First-principles data

Q: What does r2SCAN give for SrGe$_3$ (Pm$\bar{3}$m)?
A: The V/N is 22.2 Å³/atom.

Q: What does HSE06 give for LaBiO$_2$Te (Cmcm)?
A: The computed band gap is 1.64 eV.

Q: What does r2SCAN give for Cu$_2$InGaS$_4$ (I$\bar{4}$2m)?
A: The V/N is 19.8 Å³/atom.

Q: What does r2SCAN give for BaCaPt (Pnma)?
A: The theoretical density is 6.71 g/cm³, the ΔE vs. competing phases is 31 meV atom⁻¹, the atomisation energy per atom is 4.00 eV atom⁻¹ and the N(E$_F$) is 0.32 per eV per atom.

Q: What does r²SCAN+rVV10 give for AuI2Cl (I4/mcm) (no spin)?
A: The theoretical density is 5.74 g/cm³ and the atomisation energy per atom is 2.16 eV atom⁻¹.

Task: estimate the r²SCAN+D4 result for Bi$_2$AlSe$_4$Br (C2/m).
Answer: formation energy -0.68 eV atom⁻¹

Task: estimate the r2SCAN result for ZnPt(CN)4 (I-4m2) (remark: without LO-TO splitting).
Answer: highest-frequency Γ mode without LO–TO splitting 2281 cm-1

Task: estimate the r²SCAN+rVV10 result for BiScO$_2$Br$_2$ (Pmma).
Answer: V/N 19.7 Å³/atom

Q: What does HSE06 give for InGaTeO$_6$ (P312)?
A: The formation energy is -1.29 eV atom⁻¹.

Task: estimate the r2SCAN result for Sc$_{16}$O$_{21}$ (P$\bar{1}$).
Answer: V/N 12.9 Å³/atom

Q: What does r²SCAN+rVV10 give for 1T-zirconium disulfide (P$\bar{3}$m1)?
A: The V/N is 22.8 Å³/atom.

Q: What does HSE06 give for MgHgPO$_4$ (P1)?
A: The computed smallest direct gap is 4.55 eV.

Q: What does r2SCAN give for NaCaHg$_2$ (Fm$\bar{3}$m)?
A: The magnetic moment per atom is 0.00 μB per atom.

Experimentally, ZrCl4 (P2/c) has a formation enthalpy of -980.5 kJ/mol (single crystal, 298 K).
Task: estimate the r²SCAN+rVV10 result for zirconium tetrachloride (I4$_1$/amd).
Answer: formation energy -2.09 eV atom⁻¹

Q: What does an independent-particle absorption spectrum (r²SCAN, shifted to HSE06's gap) give for potassium tellurite (P$\bar{3}$)?
A: The IPA optical dielectric constant is 2.95, the Abbe value is 29.8, the polarization-dependent absorption edge shift is 0.25 eV, the abs. coeff. (240 nm) is 11.09 per μm and the computed optical absorption edge minus bandgap is 0.22 eV.

Task: estimate the r²SCAN+rVV10 result for CaSbS$_2$I (C2/m).
Answer: lowest optical phonon frequency 20 cm-1 and top of the phonon spectrum at Γ with the LO–TO correction applied 339 cm-1

Task: estimate the r2SCAN result for WMo$_2$Te$_2$O$_{15}$ (Cc).
Answer: formation energy -1.64 eV atom⁻¹

Q: What does r²SCAN+rVV10 give for NaBiZn2Te4 (P-3m1)?
A: The V/N is 30.6 Å³/atom.

Q: What does r2SCAN give for ScNb4GaB2 (I4/mcm)?
A: The formation energy is -0.38 eV atom⁻¹.

Task: estimate the r2SCAN result for Na$_2$Ba (P6$_2$22).
Answer: magnetic moment per atom 0.00 μB per atom

Q: What does PBEsol give for cesium lead fluoride (Cm)?
A: The magnetic moment per atom is 0.00 μB per atom.

Task: estimate the PBEsol result for LuPd$_2$CdSb$_2$ (P$\bar{4}$m2).
Answer: logarithmically averaged phonon energy ħω_log 11.4 meV and λ⟨ω²⟩ 45 meV²

Task: estimate the anisotropic Eliashberg theory in PBEsol result for Hg$_3$Tl (Pm$\bar{3}$m).
Answer: superconducting transition temperature from anisotropic Eliashberg theory 2.5 K

Task: estimate the r2SCAN result for OsIr4PtBe4 (P4/mmm).
Answer: magnetic moment per atom 0.00 μB per atom

Task: estimate the r²SCAN+rVV10 result for niobium oxytrifluoride (Cmcm).
Answer: theoretical density 4.30 g/cm³ and atomisation energy per atom 5.75 eV atom⁻¹

Q: What does r2SCAN give for CsY$_3$Zn$_4$Te$_2$ (R3m)?
A: The formation energy is -0.90 eV atom⁻¹.

Q: What does HSE06 give for CsWO$_3$(OH) (P2$_1$/c)?
A: The computed smallest direct gap is 5.50 eV.

Task: estimate the HSE06+D3 result for LaBi$_2$Te$_3$I$_3$ (P31m).
Answer: magnetic moment per atom 0.00 μB per atom

Q: What does HSE06 give for LiGaAs$_2$O$_7$ (C2)?
A: The magnetic moment per atom is 0.00 μB per atom.

Q: What does r2SCAN give for BaCu$_2$As$_2$ (P$\bar{3}$m1)?
A: The theoretical density is 6.22 g/cm³, the atomisation energy per atom is 3.59 eV atom⁻¹ and the N(E$_F$) is 0.791 per eV per atom.

Task: estimate the TASK result for RhAsS (P2$_1$3).
Answer: computed E$_g$,dir^TASK − E$_g$,fund^TASK 0.34 eV

Q: What does PBEsol give for Ag$_5$Ge (R32)?
A: The theoretical density is 10.14 g/cm³ and the N(E$_F$) is 0.29 per eV per atom.